Calculations on Na3AgBr3I (space group Pm-3m, No. 221) with DFT-PBEsol (remark: doubtful: the cell and its end members may not have kept one structure) yield a ΔE_mix vs. Pm-3m Na4Br3I and Pm-3m Ag4Br3I of 33.68 meV per atom.